| Crystal | Symmetry | Method | E_form [eV per atom] |
|---|---|---|---|
| orthorhombic V₂TiHf₃Si₄Ge₂ | Pmm2, no. 25 | PET-OMat-S (machine-learned potential) | -0.35 |